Calculated properties

[r²SCAN, for the best-conducting or the mean polarisation] SrNiIn4 (space group Cmcm): lowest plasmon energy (best-conducting or mean polarization) = 11.58 eV
[PBEsol, for the best-conducting or the mean polarisation] CaMg4Ir (space group Pmma), wavelength: 633, thickness: 10: lowest plasmon energy (best-conducting or mean polarization) = 9.83 eV
[r²SCAN+rVV10, for the best-conducting or the mean polarisation] La3Te2S (space group P-3m1) (remark: above a zero of ε1 at 1.86 eV that is too damped to count): lowest plasmon energy (best-conducting or mean polarization) = 10.89 eV
[PBEsol, for the best-conducting or the mean polarisation] Ba4SI3 (space group P2/c), wavelength: 1550, thickness: 10: lowest plasmon energy (best-conducting or mean polarization) = 2.21 eV